amorphous InGaO_x (In/Ga = 1/5), Ga atom (bonded to 4 O; 2.41 Å from the defect) at an O vacancy holding one H (charge -1; as H on metal; the missing O was bonded to 3 Ga; nearest metals Ga at 1.4 Å, Ga at 1.9 Å, Ga at 2.0 Å, Ga at 3.2 Å and Ga at 3.5 Å); r2SCAN meta-GGA (remark: such values missed their lab check; a learned potential made the glass; metals trap two of the electrons, and in HSE06 such forms are almost never as stable as charge +1; the sign means little, as η is near 1); quadrupole coupling C_Q of ⁷¹Ga: -12.9 MHz; field-gradient asymmetry η: 0.90
amorphous InGaO_x (In/Ga = 1/2), Ga atom (neighbours O at 1.87, 1.88, 1.91 and 1.98 Å; H at 1.80 Å; nearest metal In at 3.05 Å; 1.8 Å from the defect) at interstitial H (charge -1; as H on metal; nearest metals Ga at 1.8 Å, In at 2.1 Å, In at 2.4 Å, In at 3.3 Å and Ga at 3.5 Å); r2SCAN meta-GGA (remark: such values missed their lab check; a learned potential made the glass; usually not the lowest form at this charge; includes a lasting rearrangement of the glass); quadrupole coupling C_Q of ⁷¹Ga: -15.5 MHz; field-gradient asymmetry η: 0.71
amorphous GaZnO_x (Ga/Zn = 1/2), Ga atom (bonded to 4 O; 3.92 Å from the defect) at an O vacancy with one H 2.6 Å away (charge -1; as H on metal; the missing O was bonded to 4 Zn; the metals nearest to the vacant site are Zn at 1.5 Å, Zn at 1.6 Å, Zn at 1.8 Å, Zn at 2.1 Å and Zn at 3.5 Å); r2SCAN meta-GGA (remark: such values missed their lab check; a learned potential made the glass; metals trap two of the electrons, and in HSE06 such forms are almost never as stable as charge +1; the sign means little, as η is near 1); quadrupole coupling C_Q of ⁷¹Ga: 13.0 MHz; field-gradient asymmetry η: 0.91
a-In–Ga–Zn–O with cation ratio In:Ga:Zn = 1:4:1, Ga atom (bonded to 4 O; 3.52 Å from the defect) at an O vacancy (charge 0; the missing O was bonded to 3 Ga; nearest metals Ga at 1.2 Å, Ga at 1.7 Å, Ga at 3.0 Å, Zn at 3.1 Å and Ga at 3.5 Å); HSE06 on r2SCAN geometries (remark: such values missed their lab check; a learned potential made the glass); quadrupole coupling C_Q of ⁷¹Ga: 22.9 MHz
amorphous Ga2O3, Ga atom (bonded to 4 O at 1.83 to 1.88 Å) (the lower in coupling of 2 such), defect-free, quenched sample 5; HSE06 on r2SCAN geometries (remark: such values missed their lab check; a learned potential made the glass); quadrupole coupling C_Q of ⁷¹Ga: 10.6 MHz
amorphous GaZnO_x (Ga/Zn = 1/1), Ga atom (bonded to 4 O at 1.81 to 1.95 Å) (the higher in coupling of 2 such), defect-free, quenched sample 5; r2SCAN meta-GGA (remark: such values missed their lab check; a learned potential made the glass); quadrupole coupling C_Q of ⁷¹Ga: 25.8 MHz; field-gradient asymmetry η: 0.24
amorphous Ga-Zn oxide (Ga:Zn = 5:1), Ga atom (bonded to 5 O at 1.79 to 2.08 Å), defect-free, quenched sample 4; r2SCAN meta-GGA (remark: such values missed their lab check; a learned potential made the glass); quadrupole coupling C_Q of ⁷¹Ga: -11.6 MHz; field-gradient asymmetry η: 0.75
a-In–Ga–Zn–O with cation ratio In:Ga:Zn = 3:2:1, Ga atom (bonded to 5 O; 3.87 Å from the defect) at an O vacancy holding two H (charge 0; as two H on metals; the missing O was bonded to 2 In and 2 Ga; nearest metals Ga at 1.6 Å, Ga at 1.9 Å, In at 2.9 Å, In at 3.4 Å and In at 3.5 Å); HSE06 on r2SCAN geometries (remark: such values missed their lab check; a learned potential made the glass; includes a lasting rearrangement of the glass); quadrupole coupling C_Q of ⁷¹Ga: -18.5 MHz
amorphous GaZnO_x (Ga/Zn = 2/1), Ga atom (bonded to 4 O; 2.70 Å from the defect) at an O vacancy holding one H (charge -1; as H on metal; the missing O was bonded to 3 Ga; nearest metals Ga at 1.2 Å, Ga at 1.8 Å, Ga at 2.8 Å, Ga at 2.9 Å and Zn at 3.5 Å); HSE06 on r2SCAN geometries (remark: such values missed their lab check; a learned potential made the glass; metals trap two of the electrons; the sign means little, as η is near 1); quadrupole coupling C_Q of ⁷¹Ga: -14.9 MHz
amorphous InGaO_x (In/Ga = 1/1), Ga atom (bonded to 4 O; 3.75 Å from the defect) at an O vacancy (charge +2; the missing O was bonded to 2 In and 1 Ga; nearest metals In at 2.3 Å, In at 2.4 Å, Ga at 3.3 Å, In at 3.4 Å and In at 3.6 Å); LAK on r2SCAN geometries (remark: such values missed their lab check; a learned potential made the glass); quadrupole coupling C_Q of ⁷¹Ga: -14.1 MHz
a-In–Ga–Zn–O with cation ratio In:Ga:Zn = 2:3:1, Ga atom (bonded to 4 O; 2.77 Å from the defect) at an O vacancy (charge +2; the missing O was bonded to 3 In; nearest metals In at 2.2 Å, In at 2.4 Å, In at 2.7 Å, Ga at 2.8 Å and Zn at 3.3 Å); LAK on r2SCAN geometries (remark: such values missed their lab check; a learned potential made the glass); quadrupole coupling C_Q of ⁷¹Ga: 11.5 MHz
a-In–Ga–Zn–O with cation ratio In:Ga:Zn = 3:1:2, Ga atom (bonded to 4 O; 3.74 Å from the defect) at an O vacancy with one H 2.0 Å away (charge -1; as H on metal; the missing O was bonded to 3 In; the metals nearest to the vacant site are In at 1.7 Å, In at 1.7 Å, In at 2.2 Å, Ga at 3.6 Å and Ga at 3.6 Å); LAK on r2SCAN geometries (remark: such values missed their lab check; a learned potential made the glass; metals trap two of the electrons, and in HSE06 such forms are almost never as stable as charge +1; the sign means little, as η is near 1); quadrupole coupling C_Q of ⁷¹Ga: 11.5 MHz